Calculated properties

[r2SCAN meta-GGA] LaYSc2Pt4 in P4/mmm: cell volume per atom = 20.2 A^3/atom
[r2SCAN meta-GGA] VGeO4 in I41md, (110) surface, 6.6 Å film: net spin moment = 0.17 μB per atom